Calculations on N on O's site next to N on O's site in HfO2 in Pca21 (charge -1, spin 1/2, on the O site with 3 Hf at a mean 2.10 Å and the O site with 4 Hf at a mean 2.18 Å, about C1 symmetry, nucleus: Hf with 2 N at 2.10 to 2.15 Å and 5 O at 2.12 to 2.21 Å, 2.1 Å from the atom with the most spin) with HSE06 (remark: this charge is never the stable one; the electron may be partly the host's own) yield a N↑ − N↓ in the atom's Voronoi cell of -0.011 electrons, an integrated s spin density inside the atomic PAW sphere of -0.001 electrons, a p-orbital spin population in the atom's PAW sphere of -0.001 electrons and a d-orbital spin population in the atom's PAW sphere of -0.012 electrons.